When the (101) surface of Ta2Ru3Al (P4/mmm) (11.8 Å film) is calculated with TM, the WF is 3.83 eV.

We ran r2SCAN+SOC on Nb5In2 (C2/m) and found that its N(E) within ~0.2 eV of E$_F$ is 0.838 states/eV per atom.

When the (10-10) surface of CoPt2Cu (R-3m) (7.8 Å film) is calculated with DFT-PBEsol, the magnetic moment per atom is 0.63 μB/atom.

When a neutral vacancy on the Cs sublattice in Cs$_2$PdTeO$_6$ (P$\bar{3}$m1, #164) (30-atom cell) is calculated with r2SCAN+rVV10, the net spin magnetization integrated over the cell is 1 μB and the highest spin magnetic moment among all atomic sites is 0.073 μB.

When Br substituting for Se in Ag2AlBSe4 (I-4) (1 in 16) is calculated with hybrid DFT (HSE06), the calculated width of the largest electronic gap close to E$_F$ is 1.128 eV, the calculated E$_{LUMO}$ − E$_{HOMO}$ is 0.619 eV, the net spin magnetization integrated over the cell is 1 μB and the highest spin magnetic moment among all atomic sites is 0.261 μB.

We ran DD-r2SCANH on a neutral Xe interstitial defect in cesium strontium bromide (CsSrBr$_3$) (R$\bar{3}$, #148) (30-atom cell) and found that its calculated width of the largest electronic gap close to E$_F$ is 7.346 eV and its calculated E$_{LUMO}$ − E$_{HOMO}$ is 7.346 eV.

When Ru2Si (Pnma) is calculated with TASK, the N(E) within ~0.4 eV of E$_F$ is 0.712 states/eV per atom.

When a neutral N interstitial defect in MgRhCu$_2$ (P4/mmm, #123) (32-atom cell, from the pure elements) is calculated with DFT-PBEsol, the energy of formation is 0.25 eV.

When a Cd dopant on a Zn site in ordered Mg$_{0.5}$Zn$_{0.5}$S (Pmn2$_1$, #31) (1 in 16) is calculated with DFT (r2SCAN), the ΔE$_{sub}$ is 0.33 eV.

We ran HISS on the (100) surface plane of NaAgIn$_2$Te$_4$ (I$\bar{4}$2m, #121) (16.0 Å film) and found that its calculated band gap is 1.19 eV.

When Sr$_8$TeSe$_3$H$_8$ (C2/m, #12) is calculated with hybrid DFT (HSE06), the average electron effective mass is 0.41 m_0.

When a Ni dopant on a Sn site in chalcopyrite zinc tin diarsenide (1 in 8) is calculated with rMS-RPBEl (remark: doubtful: it includes the strain energy of another functional's geometry), the ΔE$_{sub}$ is 1.40 eV.

We ran MACE-MPA-0 (machine-learned potential) on HfZr$_2$TiN$_4$ (P$\bar{6}$m2, #187) and found that its ΔH$_f$ is -1.69 eV atom⁻¹.

When a neutral vacancy on the K sublattice in potassium hexahydridosilicate (K$_2$SiH$_6$) (P$\bar{3}$m1, #164) (54-atom cell, from the pure elements) is calculated with DFT-PBEsol, the energy of formation is 2.84 eV.

When the (110) surface plane of Hf$_2$NbGa (P4/mmm, #123) (12.1 Å film) is calculated with hybrid DFT (HSE06), the WF is 4.45 eV.

We ran DFT (r2SCAN) on a neutral Bi self-interstitial in BaMgBiH (P3m1, #156) (32-atom cell) and found that its calculated width of the largest electronic gap close to E$_F$ is 1.002 eV and its calculated E$_{LUMO}$ − E$_{HOMO}$ is 0.000 eV.

We ran DFT-PBEsol on Pb$_4$S$_2$SeTe (R$\bar{3}$m, #166) and found that its shear modulus (VRH average) is 30.26 GPa, its Hill-averaged Young's modulus is 76.52 GPa, its elastic stiffness constant C$_{11}$ is 92.95 GPa, its elastic stiffness constant C$_{12}$ is 28.45 GPa and its elastic stiffness constant C$_{13}$ is 42.06 GPa.

When the (001) surface plane of Pd$_5$Se$_2$ (C2/c, #15) (13.6 Å film) is calculated with DFT-PBEsol, the WF is 4.96 eV.

We ran SevenNet-0 (machine-learned potential) on a neutral N interstitial defect in Pt$_2$Cu$_3$ (Pm, #6) (30-atom cell, Cu-rich) and found that its energy of formation is 1.75 eV.

When HfAu$_5$Zn$_4$ (P4/mmm, #123) is calculated with DFT-PBEsol, the atomic volume is 16.0 Å³ per atom.

When a neutral Si vacancy (site 2 of 3) in Ge3Si (P3) (72-atom cell) is calculated with DFT (r2SCAN), the mean outward displacement of first-shell atoms from the defect site is -0.243 Å and the maximum host-atom displacement Δr$_{max}$ is 0.287 Å.

When a Sr dopant on a K site (site 1 of 2) in dipotassium ditelluride (KTe) (P$\bar{6}$2m, #189) (1 in 18) is calculated with DFT (LDA), the calculated E$_{LUMO}$ − E$_{HOMO}$ is 0.000 eV.

When neutral Al on the In site in ordered In$_{0.2}$Al$_{0.8}$P (I$\bar{4}$m2, #119) (50-atom cell, from the pure elements) is calculated with hybrid DFT (HSE06) (remark: doubtful: it includes the strain energy of another functional's geometry), the energy of formation is -0.89 eV.

We ran r2SCAN+rVV10 on a neutral vacancy on the Ta sublattice (next to 12 Co and 4 Ta) in TiTa$_3$Co$_8$ (P$\bar{4}$m2, #115) (24-atom cell, from the pure elements) (remark: doubtful: it includes the strain energy of another functional's geometry) and found that its energy of formation is 2.64 eV.